Calculated properties

At the r²SCAN level, Sc3TlC (space group Pm-3m) shows a modulus of elasticity in shear of 90.1 GPa and a Young's modulus E of 210 GPa.